Q: What does vdW-DF-cx give for orthorhombic Mg5Rh6Sn (space group Cmmm)?
A: The calculated band gap is 0.0 eV.

Q: What does HSE12s give for the (010) surface of ZrIrGa2 (space group Cmcm) (9.7 Å film)?
A: The calculated band gap is 0.0 eV.

Task: estimate the LDA result for a tetragonal CaPtSiGe2(100) slab (space group I4mm) (thickness t = 8.7 Å).
Answer: calculated band gap 0.0 eV

Q: What does HSE12 give for a rhombohedral BeHgS2(11-20) slab (space group R3m) (thickness t = 5.6 Å)?
A: The calculated band gap is 3.1 eV.

Task: estimate the PBEsol result for a tetragonal Sc4ZrNi5(101) slab (space group P4/mmm) (thickness t = 9.2 Å).
Answer: calculated band gap 0.0 eV

Q: What does HSE06 give for a monoclinic RuInO4(010) slab (space group P2/c) (thickness t = 11.4 Å) (remark: not the ground state)?
A: The calculated band gap is 1.8 eV.

Q: What does PBEsol give for a film, in (10-11) orientation, of MgPd6Ga8 (slab thickness of about 12 Å, indexed in the ordered cell, Ga atoms nearest the surface replaced with In)?
A: The calculated band gap is 0.0 eV.

Task: estimate the PBEsol result for a tetragonal TbIr2Ge2(100) slab (space group P4/nmm) (thickness t = 8.3 Å).
Answer: calculated band gap 0.0 eV